Computed values

1. orthorhombic lithium ytterbium niobium oxide (Li2YbNb2O7) (#44): r²SCAN n(O 2p) per atom summed over filled states 4.9, normalized first moment of the occupied O 2p projected density of states about E_F -5.28 eV
2. MgZn2TeO6 (C2/c): r²SCAN density of states effective mass for electrons 0.35 m₀, electron effective density of states (Nc) at room temperature 5.2e+18 per cm³, splitting between the lowest and second-lowest conduction bands 1.93 eV, hole effective mass m_p* 4.2 m₀, m*_DOS,h 4.4 m₀, effective density of states in the valence band at room temperature 2.3e+20 per cm³
3. Sc2ZrAs3 (Pnma): r²SCAN bare plasma frequency ω_pl 3.77 eV, rms band velocity at the Fermi level 6.42 ×10⁵ m/s, interconnect figure of merit ρλ 22.9 ×10⁻¹⁶ Ω m², minimum plasma frequency 3.52 eV, largest principal value of ω_p 4.11 eV, figure of merit ρλ along the optimal transport axis 19.4 ×10⁻¹⁶ Ω m²
4. cubic MnPtZn2 intermetallic (#225): r²SCAN first-neighbor distance r(Mn–Zn) 2.63 Å, first-neighbor distance r(Pt–Zn) 2.63 Å
5. orthorhombic Rh3Cu5 intermetallic (#65): r²SCAN net spin moment 0.3 μB/atom
6. Cs2MnSnS4 (Fddd): r²SCAN+rVV10 shifted to the HSE06 gap long-wavelength refractive index 2.00, ion-clamped dielectric constant 3.98, 589 nm refractive index 2.07, Δn(λ → ∞) 0.108, optical birefringence at 589 nm 0.123, Abbe coefficient 19
7. KSr2IrH8 (P-3m1): HSE06 calculated minimum direct band gap 3.98 eV, calculated E_g^SOC 2.91 eV, calculated direct gap E_g,dir with spin-orbit coupling included 4.00 eV
8. orthorhombic bismuth mercury neptunium oxide (Bi2HgNpO8) (#65): r²SCAN n(Np 6d) per atom summed over filled states 1.7, normalized first moment of the occupied Np 6d projected density of states about E_F -4.38 eV, n(Np 5f) per atom summed over filled states 3.5, normalized first moment of the occupied Np 5f projected density of states about E_F -2.86 eV, n(O 2p) per atom summed over filled states 4.7, normalized first moment of the occupied O 2p projected density of states about E_F -3.12 eV
9. trigonal Na2SeF6 (#162): r²SCAN volume 13 Å3/atom
10. CaNi4Ir (Cmmm): r²SCAN L* 85, a* (CIELAB colour) -2, colour coordinate b* 3, chroma C* 3
11. rhombohedral bismuth iron aluminum oxide (Bi2FeAlO6) (#146): r²SCAN+U CBM effective mass 8.60 m₀
12. RbK2Cu3P2 (R-3m): r²SCAN ΔE(VB1–VB2) 0.00 eV
13. tetragonal SrNiPdGa2 intermetallic (#119): r²SCAN mean Bader atomic volume of strontium 18.6 Å³, mean Bader atomic volume of nickel 17.3 Å³, mean Bader atomic volume of palladium 21.9 Å³, mean Bader atomic volume of gallium 19.2 Å³
14. cubic NiZn7 intermetallic (#225): r²SCAN C_abs/V of a small sphere in water (400–700 nm) 11 μm²/μm³, C_abs/V of a small sphere in water (700–1350 nm) 3.2 μm²/μm³
15. rhombohedral actinium tungsten nitride (AcWN3) (#161): r²SCAN mean Bader atomic volume of actinium 20.2 Å³, mean Bader atomic volume of tungsten 9.7 Å³, mean Bader atomic volume of nitrogen 12.7 Å³
16. orthorhombic scandium hafnium boride (ScHfB4) (#71): r²SCAN heat of formation -1.0 eV/atom